{"compound": "SiSeF8", "space_group": "#2", "method": "r2SCAN+rVV10", "formation enthalpy [eV atom⁻¹]": -2.6}
{"compound": "ordered AuGa1.5Al0.5", "space_group": "#123", "method": "r2SCAN meta-GGA", "formation enthalpy [eV atom⁻¹]": -0.3}
{"compound": "PmTaBr8", "space_group": "#2", "method": "r2SCAN+rVV10", "formation enthalpy [eV atom⁻¹]": -1.5}
{"compound": "ZnGa2As2", "space_group": "#25", "method": "r2SCAN+rVV10", "formation enthalpy [eV atom⁻¹]": -0.3}
{"compound": "La3HfPt4PbBi3", "space_group": "P-43m", "method": "r2SCAN meta-GGA", "formation enthalpy [eV atom⁻¹]": -1.0}
{"compound": "Mn4GeSe2", "space_group": "#12", "method": "r2SCAN meta-GGA", "formation enthalpy [eV atom⁻¹]": -0.5}
{"compound": "Fe6AlGe", "space_group": "#123", "method": "r2SCAN meta-GGA", "formation enthalpy [eV atom⁻¹]": -0.1}
{"compound": "iridium monoboride (IrB)", "space_group": "#187", "method": "r2SCAN meta-GGA", "formation enthalpy [eV atom⁻¹]": -0.2}
{"compound": "ScAlZrSe5", "space_group": "#2", "method": "r2SCAN+rVV10", "formation enthalpy [eV atom⁻¹]": -1.4}
{"compound": "InB", "space_group": "P2/m", "method": "r2SCAN meta-GGA", "formation enthalpy [eV atom⁻¹]": 0.1}
{"compound": "Au2InSn2Si3", "space_group": "#164", "method": "r2SCAN meta-GGA", "formation enthalpy [eV atom⁻¹]": 0.0}
{"compound": "MnHfO3", "space_group": "#148", "method": "r2SCAN meta-GGA", "formation enthalpy [eV atom⁻¹]": -3.0}